O adatom on Mg(0001)
functional: r2SCAN+rVV10
shortest adatom–Mg bond length at the saddle point of the hop with the lowest activation energy: 1.91 angstrom
transition-state height above the clean surface's topmost atom, for the lowest-barrier hop: 0.34 angstrom
adatom local spin magnetic moment, magnitude, by Hirshfeld analysis at the saddle of the minimum-barrier hop: 0.00 μ_B